First-principles data

gas-phase dissociative electron attachment e⁻ + Ru(acac)2(CO)2 → Ru(acac)(CO)2 + acac⁻, acac: acetylacetonato; r²SCAN-D4//ωB97X-D3(BJ) (remark: not checked against measurements); thermochemical threshold at 0 K: 0.57 eV
gas-phase dissociative ionization e⁻ + GaH2Me → GaH2⁺ + CH3 + 2 e⁻; r²SCAN-D4//ωB97X-D3(BJ) (remark: not checked against measurements); thermochemical threshold at 0 K: 10.14 eV